Calculated properties

Ag at the fcc Ir Σ5 (310)[001] symmetric tilt GB, most stable site, one solute atom per 0.94 nm²
functional: DFT (r2SCAN)
shortest Ag-Ir distance from the solute: 2.75 Å
Bader charge of the silver solute: 0.26 e
Ag solute Voronoi volume: 17.7 Å3